| Formula | Space group | Case | Theory | Remark | Result | measured |
|---|---|---|---|---|---|---|
| Ag2Se2SnTe(010) surface | Cmc21, #36 | - | r2SCAN+rVV10 | perhaps lowered by a distortion | surface energy 0.31 J/m2 | - |
| AuS2Sc | Pnma, #62 | - | r2SCANh | - | net moment 0.00 μB/atom | - |
| YZr2N3 | I4/mmm | - | PBEsol with the coupling to phonons | - | Sommerfeld coefficient γ 5.76 mJ/(mol K²) | - |
| Ba3Lu2Mg2O11Zn3 | F-43m, #216 | - | r2SCAN | - | volume 14.5 Å³/atom | - |
| NaCl-type tin arsenide | - | - | r2SCAN | - | shear modulus 43 GPa; Young's modulus 107 GPa | - |
| BaOs2Re2Si4 | C2/m, #12 | - | BEEF-vdW | - | net moment 0.00 μB/atom | - |
| AsGaGe2Ni4Zr4(213) surface | I-42m, #121 | ISPIN = 1 | r2SCAN | may be polar | surface energy 2.20 J/m2 | - |
| BCuNb2Se2 | P3m1, #156 | spin-orbit: if heavy | r2SCAN with the coupling to phonons | - | Sommerfeld coefficient γ in r2SCAN, with any correction for spin-orbit coupling 2.89 mJ/(mol K²) | - |
| gallium monoxide | Pnnm, #58 | - | r2SCAN | - | volume 14.8 Å³/atom | - |
| HgTe2 | P-4m2, #115 | - | r2SCAN+rVV10 | - | net moment 0.00 μB/atom | - |
| Ag4CuI5 | I-4, #82 | - | r2SCAN+rVV10 | - | density 5.72 g/cm³; energy above competing phases 24 meV/atom; cohesive energy 2.64 eV/atom | Ag4CuI5 (miersite, F-43m): density = 5.64 g/cm³ |
| WC-type NbN | P-6m2 | (20-21) surface | r2SCAN | - | surface energy 2.95 J/m2 | - |
| tungsten disulfide | P63/mmc, #194 | - | HSE06+D3 | - | energy of formation -0.91 eV/atom | formation enthalpy = -259.4 kJ/mol (C7, 298.15 K) |
| ordered Cd0.5Zn0.5O | Pmn21, #31 | - | r2SCAN | - | largest longitudinal piezoelectric stress coefficient 2.01 C/m²; largest longitudinal piezoelectric strain coefficient 54.3 pC/N; largest longitudinal piezoelectric voltage coefficient 221.3 mV m/N; largest piezoelectric shear coefficient 62.2 pC/N; hydrostatic piezoelectric coefficient 13.1 pC/N; largest coupling of a longitudinal thickness vibration 24.1 % | - |
| Hf3N4Sc | Cmmm, #65 | - | r2SCAN | - | density 11.48 g/cm³; energy above competing phases 8 meV/atom; cohesive energy 7.29 eV/atom; states at Fermi level 0.27 per eV per atom | - |
| In6Ni4O16ScSn | P2/m, #10 | double counting: following, bands: r2scan, kelvin: 600, wavelength: 5000 | r2SCAN+DMFT at 600 K with no U on the anions, paramagnetic | - | energy of the lowest plasmon by DMFT, for the best-conducting or the mean polarisation 1.10 eV | - |